* amorphous InGaZnO4, O atom (bonded to 1 In and 2 Ga; 3.72 Å from the defect) at an O vacancy (charge 0; the missing O was bonded to 1 In, 2 Ga and 1 Zn; nearest metals In at 1.6 Å, Zn at 2.0 Å, Ga at 2.3 Å, Ga at 2.5 Å and Ga at 2.8 Å): r2SCAN (remark: such values missed their lab check; a learned potential made the glass) C_Q (e²qQ/h) of ¹⁷O 5.98 MHz, EFG tensor asymmetry 0.24